r2SCAN+rVV10 predicts that ZnIn₂Bi (P4/mmm, No. 123) has a nearest neighbours (Zn–In) of 2.99 Å and a nearest neighbours (Bi–Bi) of 3.37 Å. r2SCAN gives Zr₄InPN₂ (P6̄m2, No. 187) a nearest neighbours (Zr–N) of 2.28 Å, a nearest neighbours (Zr–P) of 2.63 Å and a nearest neighbours (Zr–In) of 3.13 Å. r2SCAN+U predicts that La₅MnOs₃O₁₆ (P1̄, No. 2) has a nearest neighbours (Os–O) of 1.94 Å, a nearest neighbours (Mn–O) of 2.12 Å and a nearest neighbours (La–O) of 2.41 Å. r2SCAN+rVV10 predicts that Cs₄AuBr₃ (Cmmm, No. 65) has a nearest neighbours (Cs–Au) of 3.59 Å and a nearest neighbours (Cs–Br) of 3.60 Å. r2SCAN+rVV10 predicts that RbKNa₂I₄ (P2/m, No. 10) has a nearest neighbours (Na–I) of 3.23 Å, a nearest neighbours (K–I) of 3.51 Å and a nearest neighbours (Rb–I) of 3.56 Å. r2SCAN gives double perovskite Sr₂YIrO₆ (P2₁/c, No. 14) a nearest neighbours (Ir–O) of 1.96 Å, a nearest neighbours (Y–O) of 2.21 Å and a nearest neighbours (Sr–O) of 2.55 Å. r2SCAN+U predicts that ThU₄O₁₀ (C2, No. 5) has a nearest neighbours (U–O) of 2.30 Å and a nearest neighbours (Th–O) of 2.40 Å. r2SCAN predicts that La₂Rh₃CuSi₄ (P4̄m2, No. 115) has a nearest neighbours (Rh–Si) of 2.44 Å, a nearest neighbours (Cu–Si) of 2.45 Å and a nearest neighbours (La–Si) of 3.23 Å. r2SCAN predicts that VMnRuAl (F4̄3m, No. 216) has a nearest neighbours (Mn–Al) of 2.56 Å, a nearest neighbours (V–Mn) of 2.56 Å and a nearest neighbours (V–Ru) of 2.56 Å. r2SCAN predicts that Co₅Rh (Amm2, No. 38) has a nearest neighbours (Co–Co) of 2.42 Å and a nearest neighbours (Co–Rh) of 2.52 Å. r2SCAN predicts that Mg₂PdAg (P4/mmm, No. 123) has a nearest neighbours (Mg–Pd) of 2.74 Å and a nearest neighbours (Mg–Ag) of 2.87 Å. r2SCAN gives Sc₃Pt₂Si₄ (C2/m, No. 12) a nearest neighbours (Pt–Si) of 2.34 Å and a nearest neighbours (Sc–Si) of 2.75 Å. r2SCAN gives TiV2W (Fm-3m) a nearest neighbours (Ti–V) of 2.69 Å and a nearest neighbours (V–W) of 2.69 Å. r2SCAN+rVV10 gives C₁₁H₁₁F₂NO₃ (P2₁, No. 4) a nearest neighbours (H–N) of 1.02 Å, a nearest neighbours (H–O) of 1.06 Å, a nearest neighbours (C–H) of 1.08 Å, a nearest neighbours (C–O) of 1.22 Å, a nearest neighbours (C–F) of 1.36 Å and a nearest neighbours (C–C) of 1.39 Å. r2SCAN predicts that Y3Pd4In7 (C2/m) has a nearest neighbours (Pd–In) of 2.66 Å and a nearest neighbours (Y–Pd) of 3.16 Å. r2SCAN gives CuGa₂AsSe₂ (Cmc2₁, No. 36) a nearest neighbours (Cu–As) of 2.34 Å, a nearest neighbours (Ga–As) of 2.37 Å and a nearest neighbours (Cu–Se) of 2.45 Å. r2SCAN gives YNi₂Sn₃ (I4/mmm, No. 139) a nearest neighbours (Ni–Sn) of 2.47 Å and a nearest neighbours (Y–Ni) of 3.17 Å. r2SCAN gives potassium yttrium polyphosphate (C2/c, No. 15) a nearest neighbours (P–O) of 1.48 Å, a nearest neighbours (Y–O) of 2.33 Å and a nearest neighbours (K–O) of 2.73 Å. r2SCAN gives YRu₂Zn₃ (P6/mmm, No. 191) a nearest neighbours (Zn–Zn) of 2.58 Å, a nearest neighbours (Ru–Zn) of 2.60 Å and a nearest neighbours (Y–Ru) of 2.98 Å. r2SCAN+rVV10 gives Ag₃NpCl₇ (Cm, No. 8) a nearest neighbours (Ag–Cl) of 2.51 Å and a nearest neighbours (Np–Cl) of 2.60 Å. r2SCAN gives La₈RhCu₂ (C2/m, No. 12) a nearest neighbours (La–Cu) of 2.84 Å and a nearest neighbours (La–Rh) of 3.04 Å. r2SCAN gives Ta₂Fe₃Ir (P6₃/mmc, No. 194) a nearest neighbours (Fe–Fe) of 2.35 Å, a nearest neighbours (Fe–Ir) of 2.51 Å and a nearest neighbours (Ta–Fe) of 2.85 Å. r2SCAN gives MnCu₆Au₂ (C2/m, No. 12) a nearest neighbours (Cu–Cu) of 2.52 Å, a nearest neighbours (Cu–Au) of 2.64 Å and a nearest neighbours (Mn–Au) of 2.65 Å. r2SCAN+rVV10 gives KGdGeSe₄ (P2₁, No. 4) a nearest neighbours (Ge–Se) of 2.32 Å, a nearest neighbours (Gd–Se) of 2.93 Å and a nearest neighbours (K–Se) of 3.29 Å.